DFT results

Formula & Case & Functional & Remark & Adsorption energy (negative if bound) [eV] \\
\hline
WF₆ on alpha-cristobalite SiO₂(101) bearing 4.9 surface F per nm² & coverage 0.61 per nm², intact & rev-vdW-DF2//r2SCAN+rVV10 & not checked against measurements & -0.21 \\